Simulation summary

| Compound | Space group | measured | Theory | Result |
|---|---|---|---|---|
| BaGe2S5 | Cm | - | r²SCAN+rVV10 | calculated band gap 1.98 eV |
| cubic ZrO2 | Fm-3m | - | DD-r²SCANH with spin-orbit coupling | smallest vertical gap relative to the band gap E_g, both from DD-r2SCANH 0.37 eV |
| LiHfSe2 | R-3m | - | r²SCAN | volume per atom 19.8 Å3/atom |
| SrGaSnH | P3m1 | - | r²SCANh | heat of formation -0.57 eV atom⁻¹ |
| Ba2CuSbO6 | Fm-3m | - | r²SCAN | maximum local magnetic moment 0.90 μ_B; magnetic polarization J 0.00 T; absolute spin polarisation at the Fermi level 0.0 %; magnetic energy difference ΔE = E_other − E_FM (lowest-energy other order) -74.9 meV per magnetic atom |
| intermetallic CoNi | R-3m, no. 166 | CoNi (Fm-3m): saturation moment per atom 1.2 μB (extrapolated to 0 K and infinite field, magnetic induction) | r²SCAN | net spin moment 1.26 Bohr magnetons per atom |
| manganese titanium nitride (MnTi4N5) | I4/mmm, no. 139 | - | r²SCAN | volume per atom 9.5 Å3/atom |
| sodium chromium sulfide (NaCrS2) | Fd-3m, no. 227 | - | GGA-PBE | net spin moment 0.75 Bohr magnetons per atom |